Computed values

| Crystal | Space group | System | Theory | Remark | Vacancy–solute binding energy, positive for attraction [eV] |
|---|---|---|---|---|---|
| NiAl | Pm-3m | Ge migration by the vacancy mechanism, on Ni's site, paired with a vacancy of Ni | DFT (r2SCAN) | not checked against measurements | 0.12 |